DFT results

r2SCAN ΔSCF on r2SCAN+rVV10 geometries predicts that a surface Co atom (bonded to 9 Co, and to Si of the adsorbate; 0.1 Å below the adsorbate-free surface's top heavy atom) beside reacted SiCl4 (split into Cl2Si (on Co) and 2 × Cl (on Co)) on bare Co(0001) (coverage 1.19 per nm²) (remark: its lab check passed, but had no case like this; other products may be lower; about the mean of a spin-split line) has a core-level Co 2p3/2 binding-energy shift (relative to the substrate's own line) of 0.02 eV, an initial-state part of the Co 2p3/2 shift (relative to the substrate's own line) of -0.16 eV and a final-state (screening) part of the Co 2p3/2 shift (relative to the substrate's own line) of 0.18 eV.
RPBE ΔSCF on r2SCAN+rVV10 geometries gives a surface Co atom (bonded to 7 Si, and to C of the adsorbate; 0.4 Å below the adsorbate-free surface's top heavy atom) beside reacted CF3COOH (split into OH (on Co and Si) and C2F3O (on Co and Si)) on bare CoSi2(111), ending in a Si-Co-Si trilayer (coverage 0.91 per nm²) (remark: its lab check passed, but had no case like this; other products may be lower) a core-level Co 2p3/2 binding-energy shift (relative to the substrate's own line) of 0.45 eV.